## 4H-SiC [P63mc], P on Si's site next to interstitial O, 4H polytype, charge 0, spin 1/2, on the hexagonal site of Si, about Cs symmetry, nucleus: C with 1 P at 1.83 Å and 3 Si at 1.84 to 1.90 Å, 1.83 Å from the atom with the most spin
HSE06 hybrid DFT results
remark: this charge is never the stable one
principal ¹³C hyperfine coupling constant of smallest magnitude: 59.9 MHz
principal ¹³C hyperfine coupling constant of intermediate magnitude: 59.9 MHz
principal ¹³C hyperfine coupling constant of largest magnitude: 77.7 MHz
core contribution to A_iso(¹³C): -4.62 MHz